## tetragonal NaAlSe2 (sodium aluminum selenide) (space group I-42d, tetragonal), (110) face, 4.7-Å-thick slab
rev-vdW-DF2 results
VBM depth below vacuum: 5.6 eV

## Sc5Pt4Ga (space group P4/mmm), Al substituting for Ga, 1 in 4
r2SCAN results
a: 3.292 Å
cell parameter along the c axis: 16.60 Å
average distance from the dopant site to its 14 nearest neighbors: 3.050 Å
relative change in mean atomic volume: 0.311 %